Simulation summary

TiNbPd4 [C2/m] | HLE17 | density of electronic states g(E) within roughly 0.2 eV on either side of the Fermi level: 0.808 states/eV per atom
SnGe2C2 [Imm2] | DFT-r2SCAN | density of electronic states g(E) within roughly 0.2 eV on either side of the Fermi level: 0.122 states/eV per atom
AcAgSeO6 [P312], on the lattice of AcAgTeO6 | rMS-RPBEl | density of electronic states g(E) within roughly 0.2 eV on either side of the Fermi level: 0.887 states/eV per atom
RhPtAg2Al4 [P4mm] | DFT-PBEsol | density of electronic states g(E) within roughly 0.2 eV on either side of the Fermi level: 0.345 states/eV per atom | isotropic shear modulus μ (Hill approximation): 25.12 GPa | Young's modulus E in the Hill approximation: 71.17 GPa | elastic stiffness constant C11: 154.0 GPa | elastic stiffness constant C12: 151.2 GPa | elastic stiffness constant C13: 133.8 GPa